Simulation summary

Compound; System; Method; Remark; Spin-up channel area-specific resistance [fΩ m²]; Spin-down areal resistance [fΩ m²]
Mn solute at a symmetric Σ11 (332)/[1-10] tilt boundary in BCC Mo; substituting for Mo, 1.07 solute atoms per nm²; PBEsol + Landauer transport; "the same calculation in r2SCAN missed its lab check on pure metals' clean boundaries; what a magnetic solute adds depends strongly on the functional; the functionals differ on the solute's moment; may not be converged; its magnetic state is unsure"; 1.71; 1.73